Simulation summary

When interstitial N (N_i) in Zr2TiN (Immm) is calculated with r²SCAN, the binding energy of one added N atom is 3.85 eV, the volume that one added N atom takes up is 0.9 Å³ and the change of the cell's net moment with one N atom added is 0.00 μB.
When interstitial N in Cd4ZnO5 (R3m) is calculated with r²SCAN (remark: may include the filling of a band), the binding energy of one added N atom is -2.46 eV.
We ran r²SCAN on the N interstitial (N_i) in half-Heusler NiZnSb (remark: with the framework broken) and found that its binding energy of one added N atom is -2.57 eV.
We ran r²SCAN on the N interstitial (N_i) in L12 MnNi3 and found that its binding energy of one added N atom is -0.36 eV, its volume that one added N atom takes up is 6.4 Å³ and its change of the cell's net moment with one N atom added is 0.66 μB.